{"compound": "aluminum antimonide", "system": "Ni_Al center", "method": "r²SCAN+rVV10", "remark": "this charge state isn't settled", "QTAIM charge of the Ni atom with the defect in the +1 charge state [e]": -0.07}
{"compound": "zinc-blende AlAs", "space_group": "F-43m", "system": "Ni on Al's site", "method": "r²SCAN", "remark": "this charge state isn't settled", "QTAIM charge of the Ni atom with the defect in the 0 charge state [e]": 0.42}
{"compound": "(101̄4) NiCl₂ surface", "system": "top Ni atom (originally bonded to 5 Cl) carrying 1 py (py = pyridine), 1.44 nm² cell", "method": "r²SCAN+rVV10", "Bader charge on Ni [e]": 1.14, "summed ligand Bader charge [e]": 0.13, "displacement of the Ni atom toward the vacuum [Å]": 0.27, "shortest surface bond of the Ni atom [Å]": 2.37, "number of remaining Ni–surface bonds": 5}
{"compound": "indium nitride", "system": "Niᵢ center", "method": "r²SCAN", "QTAIM charge of the Ni atom with the defect in the +2 charge state [e]": 0.70}
{"compound": "3C-silicon carbide", "system": "Ni_Si center", "method": "r²SCAN", "QTAIM charge of the Ni atom with the defect in the +2 charge state [e]": 0.74, "QTAIM charge of the Ni atom with the defect in the +1 charge state [e]": 0.75, "QTAIM charge of the Ni atom with the defect in the 0 charge state [e]": 0.77, "QTAIM charge of the Ni atom with the defect in the -1 charge state [e]": 0.80}
{"compound": "bare NiO(100)", "system": "top Ni atom (originally bonded to 5 O) carrying 2 acac (the surface has 2 H on its O atoms), 1.38 nm² cell", "method": "r²SCAN+rVV10", "remark": "crowded by its periodic images", "Bader charge on Ni [e]": 1.29, "summed ligand Bader charge [e]": -1.44, "displacement of the Ni atom toward the vacuum [Å]": 1.22, "shortest surface bond of the Ni atom [Å]": 1.94, "number of remaining Ni–surface bonds": 2}
{"compound": "anatase titanium dioxide", "system": "Niᵢ center", "method": "r²SCAN", "QTAIM charge of the Ni atom with the defect in the +4 charge state [e]": 1.52, "QTAIM charge of the Ni atom with the defect in the +3 charge state [e]": 1.37, "QTAIM charge of the Ni atom with the defect in the +1 charge state [e]": 0.85}
{"compound": "rhombohedral aluminum fluoride", "system": "Ni_Al center", "method": "r²SCAN", "QTAIM charge of the Ni atom with the defect in the +1 charge state [e]": 1.93, "QTAIM charge of the Ni atom with the defect in the -1 charge state [e]": 1.52}